Calculated properties

amorphous Ga2O3 with one O atom replaced by F, mean over sites
functional: HISS + transition-state theory with r²SCAN prefactors
remark: a learned potential made the glass; not checked against measurements; a lower hop is often missed; one hop doesn't show how mobile it is
log10(rate/s⁻¹) of the lowest-barrier F hop to a new site, q = +1, T = 100 °C: -7.0
log10(rate/s⁻¹) of the lowest-barrier F hop to a new site, q = +1, T = 250 °C: -1.4
log10(rate/s⁻¹) of the lowest-barrier F hop to a new site, q = +1, T = 400 °C: 1.7

wurtzite GaN (P63mc), Ca_Ga-V_N associate, charge +1, spin 1/2, about Cs symmetry, nucleus: Ga with 4 N at 1.92 to 1.98 Å, 3.02 Å from the atom with the most spin, mean of 2 alike
functional: PBEsol on HSE06 geometries
⁶⁹Ga quadrupole coupling constant: 12.0 MHz
local spin population from Voronoi analysis: 0.005 electrons

excess hydrogen atom in a-TaC, in one cell, at the most stable site, with nearby atoms Ta 1.93, Ta 2.00, Ta 2.05 Å away, without zero-point energy
functional: PBEsol on rescaled r²SCAN geometries
remark: not checked against measurements; a learned potential made the glass
solution energy per atom at the energetically most favourable site, relative to H2(g): -0.47 eV

the reaction Si3H8* → SiH3SiH2* + SiH3* on Si-terminated C54-TiSi2(111) precovered with 3.7 N(CH3)2 per nm², 1.36 nm² cell
functional: harmonic transition-state theory on optB88-vdW//rev-vdW-DF2
remark: the same calculation in rev-vdW-DF2 missed its lab check on clean surfaces' barriers; an adsorbed state may be short-lived; it may split as it lands; the layer rearranges into a higher form than its reference, and a lower one may exist; a lower path, on which other bonds change too, may exist
log₁₀ of the forward rate constant k_f (s⁻¹) at 200 °C: -4.6
log₁₀ of the forward rate constant k_f (s⁻¹) at 300 °C: -2.1
log₁₀ of the forward rate constant k_f (s⁻¹) at 400 °C: -0.4